Simulation summary

Crystal & System & Method & Remark & Segregation energy from a substitutional site in bulk TiSi2 (negative if bound) [eV] \\
\hline
Ti-site Mg at the (113) twin boundary in the C54 phase of TiSi2 & substituting on the most compressed Ti site, one solute atom per 0.72 nm², with a the shortest axis and c the longest & DFT (r2SCAN) & not checked against measurements & -0.20 \\
Mo replacing Ti at the coherent interface between C54-TiSi2(001) and O-terminated α-quartz SiO2(0001) & substituting on the most open Ti site, one solute atom per 0.59 nm², matched at 1:1 surface cells, rotated by 0.1°, SiO2 strained by -2.9% and -3.4%, with a the shortest axis and c the longest & DFT (r2SCAN) & not checked against measurements; an idealized interface, with no sites tried inside the SiO2 & 0.47 \\
Sb substituting for Si at the coincidence interface of C54 TiSi2(001) with Ta-terminated WC-type TaN(0001) & substituting on the most compressed Si site, one solute atom per 1.38 nm², matched at 7:19 surface cells, rotated by 4.2°, TaN strained by -1.2% and -1.8%, with a the shortest axis and c the longest & DFT (r2SCAN) & not checked against measurements; an idealized interface, with no sites tried inside the TaN; the host has moments that may be an artifact & 0.27 \\